Calculated properties

Formula  Method  Remark  Bond dissociation energy D_0 [eV]
I atom loss from gaseous SiFClBrI to form SiFClBr  PBE0-D3(BJ)//ωB97X-D3(BJ)  not checked against measurements  3.11
reaction AlH$_{3}$(NH$_{3}$)(g) → AlH$_{3}$(g) + NH$_{3}$(g)  B2GP-PLYP-D3(BJ)//ωB97X-D3(BJ)  not checked against measurements  1.11
gas-phase dissociation Al(NEt2)2 → Al(NEt2) + NEt2  r2SCAN-D4//ωB97X-D3(BJ)  not checked against measurements  2.02
gas-phase dissociation Ni(CO)2(PMe3) → Ni(CO)2 + PMe3  B2GP-PLYP-D3(BJ)//ωB97X-D3(BJ)  not checked against measurements  1.93